Calculations on orthorhombic Sr$_{4}$CuIn$_{3}$ [Pmm2] with r2SCAN yield an imaginary part of the interband dielectric function at 0.5 eV of 41, an imaginary part of the interband dielectric function at 0.75 eV of 32, an imaginary part of the interband dielectric function at 1 eV of 21, an imaginary part of the interband dielectric function at 1.25 eV of 18, an imaginary part of the interband dielectric function at 1.5 eV of 17 and an imaginary part of the interband dielectric function at 2 eV of 9.5.